First-principles data

According to r2SCAN, the CoFe4SiB2(213) surface in I4/mcm, #140 has an E_surf of 2.3 J/m².

According to r2SCAN, intrinsic part, bands filled at 300 K, Sn2NaAs2 in R-3m, #166 has a SHC for spin along the spin-current direction (r2SCAN) of 6 ħ/e S/cm and a r2SCAN SHC of 16 ħ/e S/cm.

At the r2SCAN level, NiMg3O4 in Pm-3m, #221 (remark: without scattering by spins) shows a phononic thermal conductivity κph parallel to the crystallographic a axis at 300 K from the BTE at the r2SCAN level of 39.25 W/m·K, a lattice thermal conductivity along the b axis at 300 K (BTE, r2SCAN) of 39.25 W/m·K, a lattice thermal conductivity κL in the c direction at 300 K from the phonon BTE with the r2SCAN functional of 39.25 W/m·K, an isotopically pure average lattice thermal conductivity at 300 K (r2SCAN, BTE) of 41.55 W/m·K and a r2SCAN-BTE phonon thermal conductivity at 300 K, maximised over all directions of 39.25 W/m·K.

According to PBEsol+DMFT at 600 K with no U on the anions, CaMnC2O6 in R-3, #148 has a DMFT absorption onset (α = 5 μm⁻¹) in the insulating state of 4.4 eV, a DMFT absorption coefficient at 633 nm of 0.0 per μm, a DMFT reflectance at 633 nm of 8 %, an energy gap of the paramagnetic state in the DFT+DMFT calculation of optical properties of 4.2 eV and a DMFT solar absorptance of a 200 nm film of 0.0 %.